[LAK on r²SCAN geometries] a-InGaZnO4, In atom (bonded to 5 O; to 6 O without the defect; 2.41 Å from the defect) at interstitial H (charge -1; as a hydroxyl; nearest metals Ga at 2.3 Å, In at 2.4 Å, Ga at 2.4 Å, Ga at 2.6 Å and In at 3.0 Å) (remark: such values missed their lab check, which had only other elements; a learned potential made the glass; metals trap two of the electrons, and in HSE06 such forms are almost never as stable as charge +1; includes a lasting rearrangement of the glass): ¹¹⁵In quadrupolar coupling constant C_Q = 169 MHz
[DFT-r2SCAN] non-crystalline In-Ga oxide of metal composition In:Ga = 1:1, In atom (bonded to 6 O at 2.10 to 2.36 Å) (the higher in coupling of 2 such), defect-free, quenched sample 3 (remark: such values missed their lab check, which had only other elements; a learned potential made the glass): ¹¹⁵In quadrupolar coupling constant C_Q = 160 MHz, quadrupole asymmetry parameter η = 0.46